{"formula": "iridium (Ir)", "sg": "Fm-3m", "case": "one-dimensional strain normal to (111), laterally clamped", "xc": "r2SCAN", "remark": "past the first instability in r2SCAN", "length of the most stretched Ir–Ir bond at 9% tensile strain [Å]": 2.883, "length of the most stretched Ir–Ir bond at 12% tensile strain [Å]": 2.939, "length of the most stretched Ir–Ir bond at 15% tensile strain [Å]": 2.996, "length of the most stretched Ir–Ir bond at 18% tensile strain [Å]": 3.053, "length of the most stretched Ir–Ir bond at 21% tensile strain [Å]": 3.110, "length of the most stretched Ir–Ir bond at 24% tensile strain [Å]": 3.168}